Calculations on the recoil ejection of H from the surface of clean amorphous HfO₂ after addition of HF at 10.0 nm⁻² (H recoil perpendicular to and away from the surface, site 2.12 Å below the outermost atom, 1 H–F surface bond, cell area 1.19 nm², 0 K) with DFT-r2SCAN (remark: a learned potential made the glass; on a coarse k-mesh that may miss the band edges) yield a theoretical Eg (slab, before recoil) of 4.38 eV.
With DFT-r2SCAN, we obtain for the recoil ejection of Si from the surface of Si₀.₅Ge₀.₅(100)-2×1:H (one per dimer atom) after H→F exchange at 6.5 per nm² (kick along the outward normal to the Si atom and not to its ligands, which has 3 Si-F and 1 Si-Ge bonds to the surface or its ligands and lies 0.98 Å below the highest atom, 1.22 nm² cell at 0 K) (remark: on a coarse k-mesh that may miss the band edges) a theoretical Eg (slab, before recoil) of 0.48 eV.
Calculations on cubic AlN(100) (space group F4̄3m, no. 216) (relaxed 1×1 slab, thickness 19.7 Å, interlayer spacing at the cut 1.09 Å, one side N-terminated and the other Al-terminated) with DFT-r2SCAN (remark: may depend on the slab's thickness; on a k-mesh that may miss the band edges) yield a theoretical electronic gap of the slab including its surface bands of 0.00 eV.
With DFT-r2SCAN, we obtain for the recoil ejection of H from the surface of Si(100)-(2×1) with one NH₂ and one H on each dimer, all NH₂ on the same side of the dimer row (H recoil perpendicular to and away from the surface, site 0.89 Å below the outermost atom, 1 H–Si surface bond, cell area 1.18 nm², 0 K) (remark: on a coarse k-mesh that may miss the band edges) a theoretical Eg (slab, before recoil) of 1.55 eV.